When ScHf6N (space group C2/c, No. 15) is calculated with r²SCAN (remark: the crystal is unstable), the energy given off on taking up solid Mg is 0.63 eV per Mg atom.
When ThNiAs2 (space group P4/nmm, No. 129) is calculated with r²SCAN (remark: the crystal is unstable), the energy given off on taking up solid Mg is 1.58 eV per Mg atom.
We ran r²SCAN on Hf2NiAl3 (space group R-3m, No. 166) and found that its energy given off on taking up solid Mg is 0.00 eV per Mg atom and its mass that the first step takes up as Mg is 0.0 %.
We ran r²SCAN on La3Mg7Ga4 (space group C2/m, No. 12) (remark: the crystal is unstable) and found that its energy given off on taking up solid Mg is 0.07 eV per Mg atom.
We ran r²SCAN on La8Ge5I (space group I-4, No. 82) (remark: the crystal is unstable) and found that its energy given off on taking up solid Mg is 1.08 eV per Mg atom.
When Hf3Rh2In3 (space group P-62m, No. 189) is calculated with r²SCAN, the energy given off on taking up solid Mg is 0.05 eV per Mg atom and the mass that the first step takes up as Mg is 7.8 %.
We ran r²SCAN on Zr6ZnTl (space group P4/mmm, No. 123) (remark: the crystal is unstable) and found that its energy given off on taking up solid Mg is 0.14 eV per Mg atom.
We ran r²SCAN+rVV10 on tetragonal MgMn2O4 and found that its energy given off on taking up solid Mg is 3.52 eV per Mg atom and its mass that the first step takes up as Mg is 4.3 %.